Calculated properties

When ZnSn7O8 (R3) is calculated with HSE06, on the structure from r2SCAN+rVV10, of the electrons alone, at long wavelengths, the HSE06-calculated refractive-index anisotropy Δn is 0.034 and the refractive index n (HSE06) is 2.413.
We ran HSE06 hybrid DFT on TaSbO4 (Cc, #9) and found that its magnetic moment per atom is 0.00 μB/atom.
We ran r2SCAN meta-GGA on ScOF (Pca2_1, #29) and found that its shear modulus μ is 65 GPa and its E-modulus is 169 GPa.
We ran r2SCAN meta-GGA on Be2B2O5 (C2, #5) (temperature: 300) and found that its κL,c(300 K) from DFT (r2SCAN) + phonon BTE is 57.19 W m-1 K-1.
We ran r2SCAN meta-GGA on Ni2Be3Si (R-3m) and found that its energy above the lowest-energy combination of other phases is 34 meV/atom and its density of states at the Fermi level is 0.33 per eV per atom.
When AlMoO4H2 (P2_1, #4) is calculated with r2SCAN+U, the E_form is -2.08 eV/atom.
When MoInScO6 (Pbcn, #60) is calculated with r2SCANh, the theoretical band gap is 3.29 eV.
When Y5RhAu9 (I4) is calculated with r2SCAN meta-GGA, the bulk modulus B is 107 GPa.
We ran r2SCAN meta-GGA on InAgMg2 (P4/mmm, #123) and found that its mean atomic volume is 20.4 Å3/atom.
When orthorhombic LaYO3 (Pnma) is calculated with HSE06 hybrid DFT, the theoretical band gap is 6.31 eV.
When InNi2U2 (P4/mbm, #127) is calculated with r2SCAN meta-GGA, the density ρ is 11.94 g/cm3, the energy above the lowest-energy combination of other phases is 100 meV/atom, the E_coh per atom is 4.72 eV/atom and the density of states at the Fermi level is 1.13 per eV per atom.
We ran HSE06 hybrid DFT on B5As4P (I-4m2, #119) and found that its magnetic moment per atom is 0.00 μB/atom.
When W3O13P2 (Pnma, #62) is calculated with r2SCAN+rVV10, the density ρ is 5.58 g/cm3, the energy above the lowest-energy combination of other phases is -6 meV/atom, the E_coh per atom is 6.20 eV/atom and the density of states at the Fermi level is 0.19 per eV per atom.
We ran Boltzmann transport at a constant relaxation time (r2SCAN's bands fitted to HSE06's, with spin-orbit coupling) on AuAg2Ge2Si3P6 (I-42m, #121) (temperature: 900, bands: hse06) and found that its undoped Seebeck coefficient at 900 K is -124 μV K⁻¹.
When Al15HoCa4 (R-3m, #166) is calculated with r2SCAN meta-GGA, the E_form is -0.21 eV/atom.
When RhBO3 (R-3c, #167) is calculated with fully quasi-harmonic phonons in HSE06 (with r2SCAN's k-mesh correction), the directionally averaged coefficient of linear thermal expansion at 300 K from HSE06 within the full quasiharmonic approximation is 3.9 ×10⁻⁶ K⁻¹.